Simulation summary

* C1 Ge4 Sn1 (I$\bar{4}$m2, no. 119), 1 GPa: DFT-HSE06 lowest optical phonon at the zone centre (negative if imaginary) 57.33 cm⁻¹
* sodium gallate (I$\bar{4}$2d, no. 122), -2% biaxial strain parallel to (100): DFT-PBEsol (remark: without LO-TO splitting) top optical phonon 719 cm-1
* Cs1 F6 K1 Zr1 (P312, no. 149), -4.5% biaxial strain parallel to (10$\bar{1}$0): HSEsol computed band gap 8.91 eV
* Al1 Mg1 Zr2 (I4/mmm, no. 139): PET-MAD-S 1.6 (machine-learned potential) (remark: without LO-TO splitting) top optical phonon 299 cm-1
* Ag1 Br2 Cl4 Fr2 Sb1 (I4/mmm, no. 139): PET-MAD-S 1.6 (machine-learned potential) elastic constant C44 7.69 GPa, Poisson's ratio (Hill average) 0.327, longitudinal speed of sound in a polycrystal 2.961 km/s, transverse speed of sound in a polycrystal 1.503 km/s, elastic Debye temperature 157.7 K
* Mo1 S2 Se2 V1 (P3m1, no. 156), 1 GPa: DFT-r2SCAN net moment 0.16 μB/atom
* Cs1 La1 O2 (R$\bar{3}$m, no. 166): DFT-HSE06 computed smallest direct gap 3.988 eV
* ordered Sc$_{0.25}$In$_{0.5}$Al$_{0.25}$N (Amm2, no. 38), 5 GPa: r²SCANh computed band gap 2.42 eV
* Ag2 Au2 Pd1 Pt1 Y2 (C222, no. 21): SG4 energy of formation -0.61 eV/atom
* Bi1 Li2 Rb4 Sb1 (Amm2, no. 38): BEEF-vdW highest zone-centre vibration of the computed cell 470.7 cm⁻¹
* YLuB2 (P-1): PET-OMAD-S (machine-learned potential) transverse speed of sound in a polycrystal 2.664 km/s, elastic Debye temperature 345.0 K
* C4 Si3 Zr1 (Amm2, no. 38): DFT-r2SCAN density 3.918 g/cm³, mean distance to the nearest neighbour 1.922 Å, lattice constant a 3.197 Å, lattice constant b 6.506 Å, lattice constant c 9.108 Å, mean distance from the Zr site to its 4 nearest neighbours 2.111 Å
* CuAu-ordered silver indium selenide: DFT-PBEsol shear modulus (Hill average) 14.30 GPa, Young's modulus (Hill average) 39.46 GPa, elastic constant C11 78.42 GPa, elastic constant C12 35.26 GPa, elastic constant C13 48.76 GPa, elastic constant C33 67.68 GPa
* VW2N3 (R32): DFT-PBEsol volume 9.5 Å³/atom
* Al6 Nb1 Pt3 Ta2 (Cmmm, no. 65): DFT-PBEsol (remark: doubtful: the cell and its end members may not have kept one structure) energy of mixing from NbPtAl2 and TaPtAl2 in the P4/mmm structure 0.598 meV/atom
* ordered Mg$_{0.5}$Cd$_{0.5}$GeBiAs (C2, no. 5): DFT-PBEsol energy of formation 0.03 eV/atom